{"compound": "wurtzite BP", "space_group": "P6_3mc", "method": "r2SCAN", "lowest optical phonon at the zone centre (negative if imaginary) [cm⁻¹]": 224.8}